Crystal	System	Functional	Remark	Result
amorphous mixed oxide of indium, gallium and zinc in the atomic proportions 1:1:2	O atom (neighbours Ga at 1.86 Å (which has 4 O), Zn at 2.02 Å (4 O), Zn at 2.10 Å (4 O), In at 2.34 Å (5 O); 2.66 Å from the defect) at interstitial H (charge -1; as H on metal; nearest metals Ga at 1.7 Å, In at 1.9 Å, Zn at 2.7 Å, In at 3.1 Å and Zn at 3.2 Å)	HSE06 ΔSCF on r²SCAN geometries	not checked against measurements; a learned potential made the glass; usually not the lowest form at this charge; without the cell's charged background, about 0.2 eV higher per unit of positive charge	XPS chemical shift ΔE_b of the O 1s level relative to its mean in the defect-free film 0.47 eV
Al2O3 film on the Ge(001) substrate	O atom (bonded to 2 Ge at 1.91 Å and 1 Al at 1.91 Å; 0.5 Å into the amorphous Al2O3 from the interface) in a stack	r²SCAN ΔSCF on HSE06 geometries	atoms' shifts narrowly missed their lab check; one small model of the interface	O 1s BE shift (reference: mean peak position inside the amorphous Al2O3 film) 0.57 eV
o-Hf0.5Zr0.5O2(100) on a-SiO2	O atom (bonded to 1 Si at 1.61 Å and 1 Hf at 2.10 Å with an angle of 128°; 4.9 Å from the defect's centre; 0.7 Å into the amorphous SiO2 from the interface) at an O vacancy (charge 0; 0.4 Å into the orthorhombic Hf0.5Zr0.5O2 from the interface) in a stack	r²SCAN ΔSCF on HSE06 geometries	atoms' shifts narrowly missed their lab check; one small model of the interface; the alloy is an ordered stand-in	O 1s CLS vs. the same atom with the defect absent 0.04 eV
non-crystalline SiO2 carrying 4.1 OH per nm² of surface	O atom (in a molecule with no bond to the surface; bonded to C; one of 2 alike) of intact adsorbed RuCpEt(CO)2, 0.69 nm⁻² coverage	r²SCAN ΔSCF on r²SCAN+rVV10 geometries	not checked against measurements; one small patch, and a learned potential made the glass; the surface is metastable, as it has a lower form	core-level O 1s binding-energy shift (relative to O bonded to C in gaseous RuCpEt(CO)2) -0.55 eV; initial-state part of the O 1s shift (relative to O bonded to C in gaseous RuCpEt(CO)2) 0.27 eV; final-state (screening) part of the O 1s shift (relative to O bonded to C in gaseous RuCpEt(CO)2) -0.82 eV
amorphous InGaZnO4 cooled from the melt at 270 K/ps	O atom (of a hydroxyl; neighbours Ga at 2.02 Å (which has 5 O), Zn at 2.07 Å (5 O), In at 2.23 Å (5 O); H at 0.974 Å; 0.97 Å from the defect) at interstitial H (charge +1; as a hydroxyl; nearest metals Zn at 2.6 Å, Ga at 2.7 Å, In at 2.7 Å, Zn at 2.7 Å and Zn at 2.8 Å)	LAK ΔSCF on r²SCAN geometries	a learned potential made the glass; without the cell's charged background, about 0.2 eV higher per unit of positive charge	XPS chemical shift ΔE_b of the O 1s level relative to its mean in the defect-free film 1.77 eV
Al2O3/In0.5Ga0.5As(110)	O atom (bonded to 2 Al at 1.79 to 1.82 Å and 1 Ga at 2.02 Å; 0.6 Å into the amorphous Al2O3 from the interface) in a stack	PBEsol ΔSCF on HSE06 geometries	atoms' shifts narrowly missed their lab check; one small model of the interface; the alloy is an ordered stand-in	O 1s BE shift (reference: mean peak position inside the amorphous Al2O3 film) -0.77 eV; initial-state ΔBE(O 1s) vs. mean line in the a-Al2O3 interior 0.25 eV; final-state term of ΔE_B(O 1s) relative to the mean line inside the a-Al2O3 -1.02 eV
amorphous HfO2/monolayer WS2 stack	O atom (bonded to 3 Hf at 2.00 to 2.11 Å; 3.8 Å from the defect's centre; 4.4 Å into the amorphous HfO2 from the interface) at an O dangling bond (backed by three Hf) (charge -1; 2.0 Å into the amorphous HfO2 from the interface) in a stack	HSE06 ΔSCF on HSE06+D3(BJ) geometries	atoms' shifts narrowly missed their lab check; one small model of the interface	O 1s core-electron binding energy shift (ΔCEBE), zeroed at the interior average of the amorphous HfO2 film without the defect -0.15 eV
amorphous In-Ga-Zn oxide (In:Ga:Zn = 3:1:2)	O atom (neighbours Ga at 1.86 Å (which has 5 O), Zn at 1.94 Å (4 O), Ga at 2.00 Å (5 O), Zn at 2.08 Å (4 O)), defect-free, quenched sample 2	HSE06 ΔSCF on r²SCAN geometries	not checked against measurements; a learned potential made the glass	XPS chemical shift ΔE_b of the O 1s level relative to its mean in the defect-free film 0.66 eV
amorphous mixed oxide of indium, gallium and zinc in the atomic proportions 5:1:6	O atom (neighbours Zn at 1.91 Å (which has 4 O), Zn at 1.91 Å (4 O), In at 2.04 Å (5 O)), quenched structure 3, no defects	r²SCAN ΔSCF	not checked against measurements; a learned potential made the glass	XPS chemical shift ΔE_b of the O 1s level relative to its mean in the defect-free film -0.02 eV
(0001) face of beta-Si3N4 bearing 6.0 NH2 and 6.0 NH species per square nanometre	O atom (in C4H10AlO; bonded to C and Al; accepting 3 H bonds from N) of the adsorbed product of the step N-H* + AlMe2(OiPr) → N-AlMe(OiPr)* + CH4, 0.67 nm⁻² coverage	HSE06 ΔSCF on r²SCAN+rVV10 geometries	not checked against measurements; the product may have lower forms	O 1s CLS vs. the central O of C–O–Al in gaseous Me2AlOiPr -2.05 eV
amorphous oxide of In and Zn in the atomic ratio 1:1	O atom (of a hydroxyl; neighbours Zn at 1.99 Å (which has 4 O), In at 2.19 Å (4 O), In at 2.35 Å (6 O); H at 1.010 Å; 1.01 Å from the defect) at an O vacancy holding two H (charge +2; as one H on metal and a hydroxyl; the missing O was bonded to 2 In and 1 Zn; nearest metals Zn at 1.9 Å, In at 2.0 Å, In at 2.3 Å, In at 3.2 Å and In at 3.4 Å)	r²SCAN ΔSCF	a learned potential made the glass; without the cell's charged background, about 0.2 eV higher per unit of positive charge	XPS chemical shift ΔE_b of the O 1s level relative to its mean in the defect-free film 1.42 eV
SiO2 film on the Si(001) substrate	O atom (bonded to 2 Si at 1.63 Å with an angle of 130°; 3.1 Å from the defect's centre; 2.9 Å into the amorphous SiO2 from the interface) at a Si dangling bond (backed by three Si, a model of the Pb1 centre) with added NH2 (charge 0; 0.6 Å into the amorphous SiO2 from the interface) in a stack	r²SCAN ΔSCF on HSE06 geometries	atoms' shifts narrowly missed their lab check; one small model of the interface	O 1s core-electron binding energy shift (ΔCEBE), zeroed at the interior average of the amorphous SiO2 film without the defect -0.11 eV
amorphous oxide of Ga and Zn in the atomic ratio 1:5	O atom (neighbours Zn at 1.83 Å (which has 3 O), Zn at 1.90 Å (4 O), Zn at 1.94 Å (4 O); 2.76 Å from the defect) at an O vacancy holding one H (charge +1; as H on metal; the missing O was bonded to 1 Ga and 2 Zn; nearest metals Ga at 1.9 Å, Zn at 2.0 Å, Zn at 2.6 Å, Zn at 2.8 Å and Zn at 2.9 Å)	r²SCAN ΔSCF	not checked against measurements; a learned potential made the glass; includes a lasting rearrangement of the glass; without the cell's charged background, about 0.2 eV higher per unit of positive charge	XPS chemical shift ΔE_b of the O 1s level relative to its mean in the defect-free film -0.43 eV
amorphous mixed oxide of indium, gallium and zinc in the atomic proportions 3:1:1	O atom (neighbours Zn at 1.99 Å (which has 4 O), In at 2.12 Å (6 O), In at 2.16 Å (5 O), In at 2.34 Å (5 O); 2.47 Å from the defect) at interstitial H (charge -1; as H on metal; nearest metals In at 1.9 Å, In at 2.1 Å, In at 2.9 Å, In at 3.2 Å and In at 3.7 Å)	r²SCAN ΔSCF	not checked against measurements; a learned potential made the glass; usually not the lowest form at this charge; includes a lasting rearrangement of the glass; without the cell's charged background, about 0.2 eV higher per unit of positive charge	XPS chemical shift ΔE_b of the O 1s level relative to its mean in the defect-free film -0.52 eV
clean (110)-oriented RuAl surface	O atom (in CHO2; bonded to H and C) of reacted HCOOH (split into CHO2 (on Al and Ru) and H (on Ru)), 1.00 nm⁻² coverage	RPBE ΔSCF on r²SCAN+rVV10 geometries	not checked against measurements; other products may be lower	ΔBE(O 1s) vs. O bonded to H and C in HCOOH(g), bare-surface work function added -3.30 eV
hydroxylated (0001) slab of wurtzite ZnO (bridging OH: 5.6 nm⁻²)	O atom (in ClMoO2; bonded to Mo, and to Zn of the surface) of the adsorbed product of the step O-H* + MoO2Cl2 → O-MoO2Cl* + HCl, 0.92 nm⁻² coverage	HSE06 ΔSCF on r²SCAN+rVV10 geometries	not checked against measurements; the slab has an unscreened polarization field; the product may have lower forms; less sure, as electrons probably drifted into a level that the hole pulls down	O 1s core-electron binding energy shift (ΔCEBE) relative to O bound to Mo in an isolated MoO2Cl2 molecule -4.83 eV
amorphous oxide of In and Ga in the atomic ratio 1:2	O atom (neighbours Ga at 1.90 Å (which has 4 O), Ga at 2.06 Å (5 O), Ga at 2.09 Å (5 O), In at 2.32 Å (6 O); 2.08 Å from the defect) at an O vacancy holding one H (charge +1; as H on metal; the missing O was bonded to 1 In and 3 Ga; nearest metals Ga at 2.1 Å, Ga at 2.1 Å, In at 2.2 Å, Ga at 2.4 Å and Ga at 3.2 Å)	LAK ΔSCF on r²SCAN geometries	not checked against measurements; a learned potential made the glass; without the cell's charged background, about 0.2 eV higher per unit of positive charge	XPS chemical shift ΔE_b of the O 1s level relative to its mean in the defect-free film 0.83 eV
TiN(001)/a-HfO2/TiN(001) stack with 5.2 extra O atoms per nm²	O atom (bonded to 3 Hf at 2.05 to 2.09 Å; 4.1 Å into the amorphous HfO2 from the electrode's outer plane) in a stack	r²SCAN ΔSCF	atoms' shifts narrowly missed their lab check; one small model of the interface; the stack has a lower, rebuilt form; the shift's zero is unsure by a few tenths of an eV	ΔBE(O 1s) vs. the mean in amorphous HfO2 at 3–5.5 Å from the metal -0.11 eV
amorphous oxide of Ga and Zn in the atomic ratio 5:1	O atom (neighbours Ga at 1.84 Å (which has 5 O), Ga at 1.84 Å (4 O), Ga at 2.07 Å (4 O); 2.46 Å from the defect) at an O vacancy holding one H (charge -1; as H on metal; the missing O was bonded to 3 Ga; nearest metals Ga at 1.5 Å, Ga at 1.7 Å, Ga at 1.9 Å, Ga at 3.3 Å and Ga at 3.5 Å)	LAK ΔSCF on r²SCAN geometries	not checked against measurements; a learned potential made the glass; metals trap two of the electrons, and in HSE06 such forms are almost never as stable as charge +1; without the cell's charged background, about 0.2 eV higher per unit of positive charge	XPS chemical shift ΔE_b of the O 1s level relative to its mean in the defect-free film -0.36 eV
amorphous mixed oxide of indium, gallium and zinc in the atomic proportions 4:1:1	O atom (neighbours Ga at 1.85 Å (which has 5 O), In at 2.03 Å (4 O), In at 2.14 Å (6 O)), quenched structure 2, no defects	HSE06 ΔSCF on r²SCAN geometries	not checked against measurements; a learned potential made the glass	XPS chemical shift ΔE_b of the O 1s level relative to its mean in the defect-free film 0.05 eV
adsorbate-free hexagonal La2O3(0001)	surface O atom (bonded to 6 La; 2.0 Å below the adsorbate-free surface's top heavy atom) beside the adsorbed product of the step MoO2Cl2 → MoO2Cl* + Cl*, 0.83 nm⁻² coverage	r²SCAN ΔSCF on r²SCAN+rVV10 geometries	its lab check passed, but had no case like this; the substrate's O line converged slowly; the product may have lower forms; a little less sure, as it converged slowly	oxygen 1s core-electron binding energy shift (ΔCEBE) from the same level in the substrate -0.35 eV; final-state (screening) contribution to the O 1s binding energy shift from the substrate line -0.22 eV
non-crystalline Al2O3 carrying 7.2 OH per nm² of surface	O atom (bonded to H and S; donating an H bond to O) of intact adsorbed MeSO3H, 0.90 nm⁻² coverage	HSE06 ΔSCF on r²SCAN+rVV10 geometries	not checked against measurements; one small patch, and a learned potential made the glass; the surface is metastable, as it has a lower form; at best metastable, as a reacted form is lower	core-level O 1s binding-energy shift (relative to O bonded to H and S in gaseous MeSO3H) -1.67 eV
amorphous oxide of In and Zn in the atomic ratio 1:2	O atom (of a hydroxyl; neighbours Zn at 1.98 Å (which has 4 O), Zn at 2.10 Å (5 O), Zn at 2.14 Å (5 O); H at 0.986 Å; 0.99 Å from the defect) at interstitial H (charge -1; as a hydroxyl; nearest metals Zn at 2.3 Å, Zn at 2.6 Å, Zn at 2.6 Å, Zn at 2.6 Å and Zn at 2.7 Å)	LAK ΔSCF on r²SCAN geometries	a learned potential made the glass; it may ionize in a larger cell; metals trap two of the electrons, and in HSE06 such forms are almost never as stable as charge +1; without the cell's charged background, about 0.2 eV higher per unit of positive charge	XPS chemical shift ΔE_b of the O 1s level relative to its mean in the defect-free film 1.47 eV
ZrO2 on Al2O3 (both amorphous)	O atom (bonded to 4 Al at 1.79 to 2.06 Å; 4.5 Å from the defect's centre; 4.1 Å into the amorphous Al2O3 from the interface) at an O vacancy (charge 0; 3.1 Å into the amorphous Al2O3 from the interface) in a stack	HSE06 ΔSCF	atoms' shifts narrowly missed their lab check; one small model of the interface; includes a wider rearrangement of the stack; includes this model's interface dipole	O 1s core-electron binding energy shift (ΔCEBE), zeroed at the interior average of the amorphous ZrO2 film without the defect 2.00 eV